First-principles data

compound, system, method, remark, result
elementary step CH₃C* + * → CH₂C* + H* on Ir(211), -, RPBE//rev-vdW-DF2, -, activation energy from the adsorbed reactant 0.71 eV
the reaction CH3C(C)C(CH3)CO* → CH2C(C)C(CH3)CO* + H* on Ru(10-15), -, RPBE//rev-vdW-DF2, -, activation energy from the adsorbed reactant 0.24 eV
elementary step CH₂CNH* + * → CHCNH* + H* on Rh(111), -, RPBE//rev-vdW-DF2, -, activation energy from the adsorbed reactant 0.74 eV; transition-state energy referenced to the vapour-phase reactant -0.51 eV
dissociation of adsorbed Mo(NH)Br₃ into adsorbed Mo(NH)Br₂ and Br on Mo/N-terminated β-Mo₂N(001), -, r²SCAN+rVV10//rev-vdW-DF2, the same calculation in rev-vdW-DF2 missed its lab check; the program warned about an electronic state, activation energy from the adsorbed reactant 0.24 eV
the reaction CN* → C* + N* on Al-terminated γ-TiAl(110), -, RPBE//rev-vdW-DF2, -, activation energy from the adsorbed reactant 0.82 eV
CHC(ads) → C2(ads) + H(ads) on Ni-terminated δ-Ni₂Si(100) (axes b < a < c), -, r²SCAN+rVV10//rev-vdW-DF2, the same calculation in rev-vdW-DF2 missed its lab check, activation energy from the adsorbed reactant 0.81 eV
elementary step CH₂CCH* + * → CH₂CC* + H* on Mo(111), -, r²SCAN+rVV10//rev-vdW-DF2, the same calculation in rev-vdW-DF2 missed its lab check, activation energy from the adsorbed reactant 0.53 eV
reaction Ir(CH₂CHCH₂)₃* → Ir(CH₂CHCH₂)₂* + CH₂CHCH₂* on Si-terminated IrSi(011) (axes b < a < c), -, optB88-vdW//rev-vdW-DF2, "the same calculation in rev-vdW-DF2 missed its lab check; the barrier may be far too high, as the path may not begin at the reactant's lowest pose; DFT didn't follow the whole path", activation energy from the adsorbed reactant 0.81 eV; transition-state energy referenced to the vapour-phase reactant -1.59 eV
reaction dmap* → CH3N(CH3)CHCH(CH3)O* + H* on Ni/Si-terminated NiSi(111), dmap: 1-dimethylamino-2-propoxide, r²SCAN+rVV10//rev-vdW-DF2, the same calculation in rev-vdW-DF2 missed its lab check, activation energy from the adsorbed reactant 1.28 eV
formation of CH₃* and NH₂* from CH₃NH₂* on (101̄1)-oriented hexagonal MoSi₂ with a terminating Si layer, -, r²SCAN+rVV10//rev-vdW-DF2, the same calculation in rev-vdW-DF2 missed its lab check, activation energy from the adsorbed reactant 2.23 eV; transition-state energy referenced to the vapour-phase reactant 0.78 eV
the reaction Al(CH3)2Cl2* → Al(CH3)Cl2* + CH3* on Al/Sc-terminated Al3Sc(111), -, optB88-vdW//rev-vdW-DF2, "the same calculation in rev-vdW-DF2 missed its lab check; a lower path, on which other bonds change too, may exist; only an estimate, as no saddle converged", activation energy from the adsorbed reactant 0.97 eV
the reaction CH3NH2* → CH3* + NH2* on Ni(111), -, optB88-vdW//rev-vdW-DF2, the same calculation in rev-vdW-DF2 missed its lab check, activation energy from the adsorbed reactant 1.85 eV; transition-state energy referenced to the vapour-phase reactant 0.67 eV
reaction CH4* → CH3* + H* on Al-terminated RuAl(100) precovered with 7.4 CH3 per nm², surface cell area 1.07 nm², rev-vdW-DF2, "this method missed its lab check on clean surfaces' barriers; the layer rearranges into a higher form than its reference, and a lower one may exist", "activation energy from the adsorbed reactant 1.79 eV; activation energy of the reverse reaction from the separately adsorbed products 1.09 eV; transition-state energy referenced to the vapour-phase reactant 1.67 eV; transition-state destabilization relative to the clean surface, both energies referenced to the gas (positive = less stable) 0.29 eV"
elementary step SiHCl* + * → SiCl* + H* on W(110), -, r²SCAN+rVV10//rev-vdW-DF2, the same calculation in rev-vdW-DF2 missed its lab check, activation energy from the adsorbed reactant 0.02 eV
CH₃CH₂CHC* → CH₃CHCHC* + H* on Ru/Si-terminated RuSi(110) with the CsCl structure, -, rev-vdW-DF2, this method missed its lab check, activation energy from the adsorbed reactant 1.30 eV
*CH₂C → *CHC + *H on TaSi₂(101̄2) (Si-terminated), -, optB88-vdW//rev-vdW-DF2, the same calculation in rev-vdW-DF2 missed its lab check; the surface itself rearranges, activation energy from the adsorbed reactant 1.12 eV
reaction Ta((CH3)3CNH)(NH2)* → Ta((CH3)3CNH2)(NH)* on N-terminated ε-TaN(10-11), -, rev-vdW-DF2, this method missed its lab check, activation energy from the adsorbed reactant 1.67 eV